First-principles data

compound  case  method  remark  result
amorphous In-Ga-O with In:Ga = 1:2  O atom (bonded to 1 In and 2 Ga at 1.85 to 2.23 Å), non-defective cell, melt-quench realization 7  r2SCAN with semicore states  such values missed their lab check; a learned potential made the glass  C_Q (e²qQ/h) of ¹⁷O -5.13 MHz
amorphous In-Ga-O with In:Ga = 2:1  O atom (of a hydroxyl; neighbours Ga at 2.04 Å (which has 6 O), In at 2.32 Å (5 O), In at 2.39 Å (6 O); H at 0.971 Å; 0.97 Å from the defect) at interstitial H (charge +1; as a hydroxyl; nearest metals Ga at 2.4 Å, In at 2.6 Å, Ga at 2.9 Å, In at 2.9 Å and In at 3.1 Å)  LAK on r2SCAN geometries  such values missed their lab check; a learned potential made the glass  C_Q (e²qQ/h) of ¹⁷O -6.71 MHz; quadrupolar asymmetry parameter ηQ 0.51
amorphous In2O3  O atom (bonded to 4 In; 3.82 Å from the defect) at interstitial H (charge +1; as a hydroxyl; nearest metals In at 2.4 Å, In at 2.6 Å, In at 2.7 Å, In at 2.9 Å and In at 3.0 Å)  HSE06 on r2SCAN geometries  such values missed their lab check; a learned potential made the glass  C_Q (e²qQ/h) of ¹⁷O 1.79 MHz
amorphous In-Ga-Zn-O (In:Ga:Zn = 3:2:1)  O atom (bonded to 2 In and 1 Ga at 1.83 to 2.13 Å) (the lower in coupling of 2 such), non-defective cell, melt-quench realization 5  LAK on r2SCAN geometries  such values missed their lab check; a learned potential made the glass  C_Q (e²qQ/h) of ¹⁷O 4.08 MHz
amorphous In-Ga-Zn-O (In:Ga:Zn = 2:1:3)  O atom (bonded to 1 Ga and 2 Zn; 2.88 Å from the defect) at an O vacancy (charge 0; the missing O was bonded to 1 Ga and 3 Zn; nearest metals Ga at 1.6 Å, Zn at 1.7 Å, Zn at 1.9 Å, Zn at 2.4 Å and Zn at 3.4 Å)  r2SCAN meta-GGA  such values missed their lab check; a learned potential made the glass  C_Q (e²qQ/h) of ¹⁷O 4.62 MHz; quadrupolar asymmetry parameter ηQ 0.55
amorphous In-Zn-O with In:Zn = 2:1  O atom (bonded to 4 In; 3.58 Å from the defect) at interstitial H (charge +1; as a hydroxyl; nearest metals In at 2.5 Å, In at 2.6 Å, Zn at 2.7 Å, In at 2.8 Å and Zn at 2.9 Å)  r2SCAN meta-GGA  such values missed their lab check; a learned potential made the glass  C_Q (e²qQ/h) of ¹⁷O 2.27 MHz; quadrupolar asymmetry parameter ηQ 0.59
amorphous In-Ga-Zn-O (In:Ga:Zn = 1:4:1)  O atom (bonded to 1 In and 2 Ga at 1.85 to 2.07 Å), non-defective cell, melt-quench realization 6  LAK on r2SCAN geometries  such values missed their lab check; a learned potential made the glass  C_Q (e²qQ/h) of ¹⁷O 5.51 MHz
amorphous InGaZnO4  O atom (neighbours Ga at 1.87 Å (which has 4 O), Zn at 1.95 Å (4 O), Zn at 2.24 Å (5 O), In at 2.26 Å (6 O); 2.58 Å from the defect) at an O vacancy (charge +2; the missing O was bonded to 1 In, 1 Ga and 2 Zn; nearest metals Zn at 2.2 Å, Zn at 2.4 Å, Ga at 2.5 Å, In at 2.6 Å and Ga at 3.5 Å)  r2SCAN meta-GGA  such values missed their lab check; a learned potential made the glass  C_Q (e²qQ/h) of ¹⁷O -1.69 MHz; quadrupolar asymmetry parameter ηQ 0.66